First-principles data

The band of the bend of OH bonded to Si (mixed with the Si-O stretch of OH bonded to Si; the lower in wavenumber of 2 such; one mode per cell) at the reacting site after the step O-H* + SiMe3(OMe) → O-SiMe2(OMe)* + CH4 on α-cristobalite SiO2(101) with 4.9 single silanols per nm² (1.6 nm² cell) was studied in rev-vdW-DF2 (remark: not checked against measurements; the product may have lower forms), where its I_IR per cell (E ⊥ surface) equals 80 km/mol.